Simulation summary

compound	space group	case	functional	remark	result	experimental value
BaSr2Sc6Zr6Sb6S3	Immm	-	r2SCAN meta-GGA	-	surface energy of the lowest termination of the easiest face 0.44 J/m²; work function of the lowest termination of the easiest face 1.20 eV	-
CuAu-type silver indium disulfide	-	(001)-oriented surface	r²SCAN+rVV10	may be polar	surface energy 1.23 J/m2	-
triclinic Ba2HoGaSe5	P-1	-	HSE06 hybrid DFT	4f levels left out	computed band gap 2.47 eV	-
orthorhombic In2WO6	P212121	(001)-oriented surface	r2SCAN meta-GGA	-	surface energy 1.30 J/m2	-
RhZnAl2	Cmme	-	r2SCAN meta-GGA	-	shear modulus 72 GPa; Young's modulus 187 GPa	-
GaZrTe3	R-3	-	r²SCAN+rVV10	-	density 5.85 g/cm³; energy above competing phases 85 meV/atom; cohesive energy 4.00 eV/atom	-
cubic nickelous oxide	Fm-3m	-	r²SCAN+rVV10	-	density 6.94 g/cm³; cohesive energy 5.09 eV/atom	density 6.7 g/cm³ (bunsenite), cohesive energy 4.7237 eV per atom (cubic, 0 K)
rhombohedral CoAlGe2Te6	R3	-	r²SCAN+rVV10	-	bulk modulus 32 GPa	-